HSEsol predicts that a freestanding sheet of ordered BiBrCl<sub>0.5</sub>I<sub>1.5</sub> (remark: doubtful) has an ionization potential of 7.48 eV. rev-vdW-DF2 predicts that a sheet of AsSbSe3 (remark: doubtful) has an ionization potential of 5.52 eV.